Within PBEsol, Ta2O5 (space group Pmm2) (-1.5% uniaxial strain along [010]) is found to have an electron effective mass of 0.58 electron masses.

delafossite AlCuO2 (space group R-3m) (+1.6% (0001) biaxial strain) was studied in PBEsol, where its strain normal to the (0001) plane equals -0.523 %.

Within PBE+D3(BJ), CuPt-type GaAs0.5Sb0.5 is found to have a volume of 26 Å³ per atom.

SnMgN2 (space group R3m) (same cell size and shape as MgGeN2) was studied in BLYP (remark: without LO-TO splitting), where its highest zone-center phonon equals 703 cm⁻¹.

Al2ScGa3N6 (space group P31m) (+0.5% (0001) biaxial strain) was studied in PBEsol, where its strain normal to the (0001) plane equals -0.374 %.

Within PBE, MoWO5 (space group Amm2) is found to have a volume of 13 Å³ per atom.

Within SevenNet-0 (machine-learned potential), MnCoPrSi2 (space group I-4m2) is found to have a volume of 16 Å³ per atom.

Within PBEsol, In2GaP3 (space group P3m1) is found to have a volume of 24 Å³ per atom.